Cs2RbAu3As2 (R-3m) was studied in DFT-r2SCAN, where its calculated band-gap energy equals 1.57 eV.
LiPt (Pm-3m) was studied in DFT-r2SCAN, where its calculated band-gap energy equals 0.00 eV.
LuHfSbO6 (P2) was studied in r2SCANh, where its calculated band-gap energy equals 4.64 eV.
Within DFT-HSE06, Ba2TmPaO6 (Fm-3m, no. 225) (remark: 4f levels left out) is found to have a calculated band-gap energy of 5.53 eV.
TlCuPdPtO4 (C2/m, no. 12) was studied in HSE06+D3, where its calculated band-gap energy equals 1.80 eV.
Within DFT-HSE06, La(BrO)(CO3) (Amm2, no. 38) is found to have a calculated band-gap energy of 3.38 eV.
Within DFT-HSE06, K2Al2O3F2 (C2/m, no. 12) is found to have a calculated band-gap energy of 5.83 eV.
Within r2SCANh, MgBe2H6 (Cm) is found to have a calculated band-gap energy of 4.50 eV.